Computed values

harmonic transition-state theory on optB88-vdW//rev-vdW-DF2 predicts that the reaction O3* → O2* + O* on Rh(211) precovered with 1.7 (Cp) per nm² (1.78 nm² cell) (remark: the same calculation in rev-vdW-DF2 missed its lab check on clean surfaces' barriers; it may split as it lands; the search may have missed a lower arrangement of the layer; no saddle was found on the path) has a log10 of the backward rate constant in s⁻¹ (300 °C, per site at unit coverages) of -10.8.